Calculated properties

When CdSiP2 chalcopyrite is calculated with BSE on r2SCAN, the linear dichroism of the P K edge is 0.09 Mb and the depth of the P K edge's first peak under the conduction band by the Bethe-Salpeter equation is -0.6 eV.
We ran BSE on r2SCAN on zincblende AlP and found that its linear dichroism of the P K edge is 0.00 Mb and its depth of the P K edge's first peak under the conduction band by the Bethe-Salpeter equation is -2.1 eV.
We ran BSE on r2SCAN on K2Na3SiP3 (space group Pnma) and found that its linear dichroism of the P K edge is 0.27 Mb and its depth of the P K edge's first peak under the conduction band by the Bethe-Salpeter equation is -0.1 eV.
We ran BSE on r2SCAN on MgHgSn2P4 (space group I-4) and found that its linear dichroism of the P K edge is 0.05 Mb and its depth of the P K edge's first peak under the conduction band by the Bethe-Salpeter equation is -0.2 eV.
When BeP2 (space group C2/c) is calculated with BSE on r2SCAN, the linear dichroism of the P K edge is 0.09 Mb and the depth of the P K edge's first peak under the conduction band by the Bethe-Salpeter equation is 0.3 eV.
We ran BSE on r2SCAN on P (space group P-1) and found that its linear dichroism of the P K edge is 0.52 Mb and its depth of the P K edge's first peak under the conduction band by the Bethe-Salpeter equation is 1.1 eV.
When KPbPS4 (space group Pnma) is calculated with BSE on r2SCAN, the linear dichroism of the P K edge is 0.26 Mb and the depth of the P K edge's first peak under the conduction band by the Bethe-Salpeter equation is 0.7 eV.
We ran BSE on r2SCAN on KNa2P (space group Pmmn) and found that its linear dichroism of the P K edge is 0.21 Mb and its depth of the P K edge's first peak under the conduction band by the Bethe-Salpeter equation is -1.2 eV.
When BeGeAsP (space group Cc) is calculated with BSE on r2SCAN, the linear dichroism of the P K edge is 0.36 Mb and the depth of the P K edge's first peak under the conduction band by the Bethe-Salpeter equation is -0.1 eV.
When Cd2PCl2 (space group P2_1/c) is calculated with BSE on r2SCAN, the linear dichroism of the P K edge is 0.29 Mb and the depth of the P K edge's first peak under the conduction band by the Bethe-Salpeter equation is 0.1 eV.
When Li2Ca3Zn2P4 (space group C2/m) is calculated with BSE on r2SCAN, the linear dichroism of the P K edge is 0.22 Mb and the depth of the P K edge's first peak under the conduction band by the Bethe-Salpeter equation is -1.5 eV.
When chalcopyrite CdSnP2 (space group I-42d) is calculated with BSE on r2SCAN, the linear dichroism of the P K edge is 0.06 Mb and the depth of the P K edge's first peak under the conduction band by the Bethe-Salpeter equation is -0.4 eV.
We ran BSE on r2SCAN on PrPS (space group Pnma) and found that its linear dichroism of the P K edge is 0.48 Mb and its depth of the P K edge's first peak under the conduction band by the Bethe-Salpeter equation is -0.1 eV.
When Na3MgHP2O8 (space group P-1) is calculated with BSE on r2SCAN, the linear dichroism of the P K edge is 0.63 Mb and the depth of the P K edge's first peak under the conduction band by the Bethe-Salpeter equation is 0.8 eV.
We ran BSE on r2SCAN on ZnSnSbP (space group Cc) and found that its linear dichroism of the P K edge is 0.34 Mb and its depth of the P K edge's first peak under the conduction band by the Bethe-Salpeter equation is -0.1 eV.
We ran BSE on r2SCAN on chalcopyrite BeSiP2 and found that its linear dichroism of the P K edge is 0.04 Mb and its depth of the P K edge's first peak under the conduction band by the Bethe-Salpeter equation is -0.7 eV.